[rev-vdW-DF2] hydroxylated m-HfO2(-111) (2.3 terminal OH and 2.3 μ-OH per nm²), band of the C-O stretch of CO bonded to Mo (the lower in wavenumber of 2 such; 2 modes per cell) at the reacting site after the step Mo(CO)6 → Mo(CO)5* + CO, 1.3 nm² cell (remark: such values missed their lab check in r2SCAN+rVV10; the product may have lower forms): intensity-weighted band center in the harmonic approximation = 1986 cm-1